DFT results

We ran DFT-r2SCAN on Pr4C2Cl5 (space group Immm, orthorhombic) and found that its ωp is 2.0 eV, its square root of the mean-square Fermi velocity is 0.41 ×10⁶ m/s, its N(EF) for both spins is 0.21 per eV per atom, its λep is 0.42, its λtr is 0.62 and its energy below which phonons contribute 50% of the transport coupling constant λtr is 8.1 meV.

When negative charge carriers (e⁻) in AlAsO4 (space group I-4, tetragonal) is calculated with HSE06+SOC, the (PF/τ)_max (300 K) is 3.0 ×10¹⁰ W/(m K² s), the (PF/τ)_max (600 K) is 8.4 ×10¹⁰ W/(m K² s) and the (PF/τ)_max (900 K) is 15 ×10¹⁰ W/(m K² s).

When Pb2CdO2Br2 (space group C2/m) (at 300 K) is calculated with r2SCAN+rVV10, the grain-interior phonon thermal conductivity parallel to a at 100 nm grain size is 1.9 W/mK, the lattice thermal conductivity along the b axis within a single 100 nm grain is 2.4 W/mK and the lattice contribution to the thermal conductivity along c within one grain of size 100 nm is 1.1 W/mK.

We ran r2SCAN and r2SCAN+rVV10 on LuSBr (space group Pmmn) and found that its maximum polar LO phonon wavenumber is 348 1/cm.

We ran DFT-r2SCAN on Rb3Nb(O2)4 (space group I-42m, tetragonal) (remark: signs depend on the cell's orientation) and found that its electronic contribution to the Pockels coefficient r63 is 0.45 pm/V and its electronic contribution to the Pockels coefficient r41 is 0.45 pm/V.

We ran HSE06+SOC on BaAg2SnSe2S2 (space group C2, monoclinic) and found that its intrinsic σ/τ at 600 K is 5.8e-05 ×10¹⁸ per Ω m s and its intrinsic σ/τ at 900 K is 0.0037 ×10¹⁸ per Ω m s.

We ran DFT-r2SCAN on Fe3Co4Ge2 (space group P-3m1, trigonal) and found that its rms vibrational amplitude of iron along a single axis at T = 298 K is 0.064 Å, its rms vibrational amplitude of cobalt along a single axis at T = 298 K is 0.065 Å and its rms vibrational amplitude of germanium along a single axis at T = 298 K is 0.066 Å.

We ran DFT-r2SCAN on IrSn2 (space group Fm-3m, cubic) and found that its rms vibrational amplitude of iridium along a single axis at T = 0 K is 0.032 Å and its rms vibrational amplitude of tin along a single axis at T = 0 K is 0.035 Å.